Calculated properties

Crystal, Space group, Theory, Remark, Magnetic moment [μB/atom]
Nb2Ni5Cu, No. 25, DFT (r2SCAN), -, 0.00
Li6Nb7O14, No. 176, SCAN, -, 0.00
CsSc16Hf6Te36, No. 146, r2SCAN+rVV10, -, 0.00
Pd6Zn2B, No. 87, DFT (r2SCAN), -, 0.00
PbO, No. 57, hybrid DFT (HSE06), -, 0.00
Cd2Be2TeSe3, No. 5, r2SCAN+rVV10, -, 0.00
Cs2Cu6S5, No. 139, DFT (r2SCAN), -, 0.00
Ba2PbO2(SO4), No. 36, DFT (r2SCAN), -, 0.00
Mg3ZnIn8S16, No. 10, r2SCAN+rVV10, -, 0.00
PrAlO3, Imma, DFT (r2SCAN), 4f moments left out, 0.00
Al2CS, No. 122, r2SCAN+rVV10, -, 0.00
K2MgSn, No. 176, DFT (r2SCAN), the magnetic order is undecided, 0.03